First-principles data

Crystal & Symmetry & System & Functional & Remark & Result \\
\hline
tetragonal P42/nmc ZrO₂ with Sc and V substituting 3.12% and 3.12% of the cations, respectively & - & stress-free, one quasi-random Zr30ScVO64 cell & LDA & the same calculation in r2SCAN+rVV10 missed its lab check & mean static k value at fixed strain 35.9; lowest eigenvalue of the clamped static dielectric tensor 23.6; intermediate principal static dielectric constant at constant strain 41.5; greatest principal value of the static relative permittivity tensor at zero strain change 42.7 \\
beta-Ga2O3 & C2/m & interstitial H, charge +1, Cs symmetry, local vibrational mode: the 3rd highest of 3, a bend or wag of H across its bond to O & r2SCAN & - & proportion of the vibrational mode's kinetic energy localised on the hydrogen of the defect 0.96; normalized kinetic energy distribution (KED) weight in the mode for a neighboring O atom 1.06 Å away from the defect's H 0.02 \\
gaseous TaHCl & - & name: chlorohydridotantalum & B2GP-PLYP-D3(BJ)//ωB97X-D3(BJ) & not checked against measurements; a ground state's spin is unsure; spin-contaminated & EA (vertical) 1.16 eV \\
amorphous In-Ga-Zn oxide (In:Ga:Zn = 1:3:6) & - & O atom (bonded to 1 In, 1 Ga and 2 Zn at 1.86 to 2.19 Å), defect-free, quenched sample 4 & r2SCAN & such values missed their lab check; a learned potential made the glass & C_Q (e²qQ/h) of ¹⁷O 3.56 MHz; η_Q 0.43 \\
gas-phase reaction Cu(nacnac)(thf) → Cu(nacnac) + THF & - & nacnac: N,N'-dimethyl-2,4-pentanediiminato, thf: tetrahydrofuran & a collision-limit estimate on ωB97M(2)//PBE0-D3(BJ) & not checked against measurements & upper limit of log10 k∞ (k∞ in s⁻¹) at 200 °C 12.9 \\
amorphous SiO₂ surface at a coverage of 4.1 Si-CH₃ groups per nm² & - & surface Si atom (bonded to 2 O and C, and to Cl of the adsorbate; 1.9 Å below the adsorbate-free surface's top heavy atom) beside reacted ZrCl4 (split into Cl3Zr (on O) and Cl (on Si)), coverage 0.69 per nm² & HSE06 ΔSCF on r2SCAN+rVV10 geometries & its lab check passed, but had no case like this; one small patch, and a learned potential made the glass; other products may be lower & Si 2p3/2 binding energy (referenced to the vacuum level of the adsorbate-free surface, calibrated to one measured line) 107.63 eV; E_B(Si 2p3/2) − E_B(substrate Si 2p3/2) -0.47 eV \\
c-diindium trioxide & - & B diffusing interstitially, path: the lowest for long-range travel, charge +3 & PBEsol & a rival form or path lies close; not checked against measurements & lowest principal value of the migration dipole tensor, P_saddle − ⟨P_ground⟩ with the ground state averaged over its orientations (positive when it dilates the lattice) -10.4 eV; middle principal value of the elastic dipole difference between the transition state and the orientational average of the ground state, positive for expansion -0.6 eV; largest principal value of the saddle-point elastic dipole tensor relative to the orientationally averaged ground-state dipole tensor (positive for lattice expansion) 4.6 eV \\
hafnium monosilicide & Pnma & Hf on Si's site paired with one Si vacancy & PBEsol & the same calculation in r2SCAN missed its lab check on diffusion in compounds & defect formation energy (effective), E_f^eff, for the on-stoichiometry crystal at 300 °C 6.08 eV \\
zinc monoxide & - & Au in an interstitial position, in the growth that favours it most, with chemical potentials relative to the elements of 0 eV for Au & r2SCAN with HSE06 band edges + a hydrogenic model with r2SCAN's band mass & a lower state may be missing; not checked against measurements & defect formation energy of the 0 charge state for E_F at the valence band edge 4.50 eV \\
polar o-HfO₂ with 18.8% of the cations replaced by Ti & - & stress-free, one quasi-random Hf26Ti6O64 cell, uniform polarization reversal with the polar and spacer layers swapping roles & r2SCAN+rVV10 & not checked against measurements & switching barrier E_b 35.8 meV per formula unit; end-point energy difference of the switching path (final minus initial) at fixed dopant arrangement -6.1 meV per formula unit; P_sp (half the switching charge along c) 49.1 μC cm⁻² \\
2H-WS2 & P63/mmc & interstitial C & HSE06 & a lower state may be missing; this method missed its lab check & (0/1−) defect level above the top of the valence band 0.69 eV; (0/1−) defect level below the bottom of the conduction band 0.90 eV; (1−/2−) defect level above the top of the valence band 1.24 eV; (1−/2−) defect level below the bottom of the conduction band 0.35 eV \\
free-standing (001) slab of polar orthorhombic (Pca21) Hf₀.₅Zr₀.₅O₂ with 6 cation layers & - & polar axis c, Hf and Zr in alternate planes, with 2 NH3 taken up on each face per 26 Å² cell, faces named by its polarization as cut & r2SCAN+rVV10 & not checked against measurements; the film left that phase as it relaxed, and what it became depends on the search & mean metal–ligand bond distance ⟨d⟩ in metal layer 1 numbered from the positive polar face 2.141 Å; mean metal–ligand bond distance ⟨d⟩ in metal layer 2 numbered from the positive polar face 2.118 Å; mean metal–ligand bond distance ⟨d⟩ in metal layer 3 numbered from the positive polar face 2.120 Å; mean metal–ligand bond distance ⟨d⟩ in metal layer 4 numbered from the positive polar face 2.119 Å; mean metal–ligand bond distance ⟨d⟩ in metal layer 5 numbered from the positive polar face 2.119 Å; mean metal–ligand bond distance ⟨d⟩ in metal layer 6 numbered from the positive polar face 2.137 Å \\
dimerized Si(100) (2×1) with a monolayer of Cl, one on each dimer atom & - & C atom (in C2H6Ga; bonded to 3 H and Ga; one of 2 alike) of reacted GaMe3 (split into C2H6ClGa (with Cl from the slab, with no bond to the surface) and CH3 (on Si)), coverage 0.85 per nm² & HSE06 ΔSCF on r2SCAN+rVV10 geometries & its lab check passed, but had no case like this; other products may be lower & C 1s binding energy (referenced to the vacuum level of the adsorbate-free surface, calibrated to one measured line) 289.23 eV \\
O vacancy near the amorphous SiO₂/amorphous InGaZnO₄ interface & - & 2.2 Å into the amorphous InGaZnO4 from interface 1, total charge +1, reaction: H in the O vacancy → the vacancy + H on a nearby anion & r2SCAN & one path at one site in one model; may include a change elsewhere in the stack; the products have a lower arrangement; not checked against measurements & E_a,rev 1.34 eV; ΔE_rxn 0.14 eV \\
a Ga vacancy near the interface of Al2O3 on GaN(0001) & - & 4.2 Å into the GaN from interface 2, the N face, (000-1), of GaN against Al2O3, at a site bonded to 4 N & HSE06 & one site in one model; this method missed its lab check & effective correlation energy U_eff at charge state -1 0.37 eV; effective correlation energy U_eff at charge state -2 0.39 eV \\
Si-terminated fluorite CoSi2(111) with one surface Co vacancy per cell & - & cut with its top layer 0.77 Å above the next (Co) layer, 147 Å² surface cell & LAK + Boltzmann transport & the same calculation in r2SCAN missed its lab check on pure metals & surface diffuseness 1 − p (0 = fully specular) 0.646; surface-scattering contribution to the resistivity–thickness product per surface, thick-film limit 12.32 μΩ cm nm; non-specular (diffuse) scattering cross section per defect 51.2 Å²; Δ(ρt) relative to the clean surface, per defect per nm² 9.75 μΩ cm nm \\